First-principles data

Al(110) slab, initially bare, with H surface coverage of 8.9 atoms per square nanometre (surface unit cell of 0.90 nm²) was studied in r²SCAN+rVV10 (remark: a rebuilt layer, which a real surface needn't reach), where its number of cleaved back bonds in the supercell equals 6.

fluorinated monoclinic ZrO₂(001) carrying 7.5 μ-F per nm², after 7.5 HF per nm² have adsorbed (surface unit cell of 1.07 nm²) was studied in r²SCAN+rVV10 (remark: a rebuilt layer, which a real surface needn't reach), where its number of cleaved back bonds in the supercell equals 4.

Within r²SCAN+rVV10, Si(100)-(2×1) passivated with one H per dimer atom (two per dimer) at an adsorbed HCl coverage of 2.5 per nm² (surface unit cell of 1.18 nm²) (remark: a rebuilt layer, which a real surface needn't reach) is found to have a number of cleaved back bonds in the supercell of 4.

Si0.5Ge0.5(100)-(2×1), with one H on each dimer atom, after replacing 0.8 H per nm² by Br (1.23 nm² cell) was studied in r²SCAN+rVV10 (remark: one random arrangement of the alloy), where its number of cleaved back bonds in the supercell equals 0.0.

Within r²SCAN+rVV10, fluorine-modified amorphous HfO₂ in which 6.7 out of 6.7 OH per nm² have been substituted by F (surface unit cell of 1.20 nm²) (remark: a rebuilt layer, which a real surface needn't reach; one patch of a glass that a learned potential made) is found to have a number of cleaved back bonds in the supercell of 2.

Within r²SCAN+rVV10, 4H-SiC(0001), with one H on each top Si atom, after adsorbing 24.4 O per nm² (surface unit cell of 0.98 nm²) (remark: a rebuilt layer, which a real surface needn't reach; on the hexagonally stacked one of this polytype's two terraces) is found to have a number of cleaved back bonds in the supercell of 40.

reconstructed hydroxylated hexagonal La₂O₃(0001) (OH-terminated) with 10.0 OH/nm² replaced by Cl (surface unit cell of 1.20 nm²) was studied in r²SCAN+rVV10 (remark: a rebuilt layer, which a real surface needn't reach), where its number of cleaved back bonds in the supercell equals 11.

Ag(111) slab, initially bare, with Cl surface coverage of 1.2 atoms per square nanometre (surface unit cell of 0.86 nm²) was studied in r²SCAN+rVV10, where its number of cleaved back bonds in the supercell equals 0.0.

Pt(111) slab, initially bare, with Br surface coverage of 5.0 atoms per square nanometre (surface unit cell of 0.80 nm²) was studied in r²SCAN+rVV10 (remark: r2SCAN+rVV10's magnetism here may be an artefact), where its number of cleaved back bonds in the supercell equals 0.0.

a structurally rearranged OH-functionalized amorphous Al₂O₃ surface following OH-to-Br ligand exchange at 3.6 nm⁻² (surface unit cell of 1.11 nm²) was studied in r²SCAN+rVV10 (remark: a rebuilt layer, which a real surface needn't reach; one patch of a glass that a learned potential made), where its number of cleaved back bonds in the supercell equals 7.

Mo(110) slab, initially bare, with H surface coverage of 10.7 atoms per square nanometre (surface unit cell of 0.84 nm²) was studied in r²SCAN+rVV10, where its number of cleaved back bonds in the supercell equals 0.0.

Ru(0001) slab, initially bare, with O surface coverage of 1.3 atoms per square nanometre (surface unit cell of 0.76 nm²) was studied in r²SCAN+rVV10, where its number of cleaved back bonds in the supercell equals 0.0.